Computed values

At the RPBE level, grain-boundary diffusion of B along the (20-21)[1-210] symmetric tilt boundary of hcp Ru (remark: the same calculation in r2SCAN missed its lab check) shows an excess energy of B on a substitutional site over the most favorable B configuration there of 0.93 eV and an energy penalty for interstitial occupancy by B relative to its most stable state there of 0.00 eV.